Calculated properties

Compound; Space group; Theory; Computed minimum direct band gap [eV]
TlAgS; P2_13; r2SCAN+rVV10; 1.72